Calculated properties

Crystal & Symmetry & Case & Method & Remark & γ$_{surf}$ [J/m^2] \\
\hline
PuRu & Pm$\bar{3}$m & (110) surface, 11.7 Å thick & WC & doubtful: it includes the strain energy of another functional's geometry & 1.31 \\
ordered Ge$_{0.5}$Si$_{0.5}$O$_{2}$ & P$\bar{4}$2$_{1}$m & (001) surface, 11.2 Å thick & PBEsol & - & 2.59 \\
Ti$_{3}$NbC$_{2}$N$_{2}$ & R3m & (11$\bar{2}$0) surface, 4.6 Å thick & r²SCAN+rVV10 & doubtful: it includes the strain energy of another functional's geometry & 3.63 \\
MoCo$_{2}$Pt & I$\bar{4}$m2 & (100) surface, 3.7 Å thick & BLYP & doubtful: it includes the strain energy of another functional's geometry & 2.13 \\
YbCuAs$_{2}$ & P4/nmm & (100) surface, 9.7 Å thick & PBEsol & - & 1.21 \\
ordered Ga$_{0.8}$Al$_{0.2}$P$_{0.8}$As$_{0.2}$ & I$\bar{4}$m2 & (100) surface, 7.8 Å thick & r²SCAN & - & 0.88 \\
Pd$_{4}$Au$_{5}$ & I4/mmm & (100) surface, 12.8 Å thick & LDA & doubtful: it includes the strain energy of another functional's geometry & 2.12 \\
AuAl & P6$_{3}$/mcm & (0001) surface, 7.1 Å thick & r²SCAN+SOC & - & 1.07 \\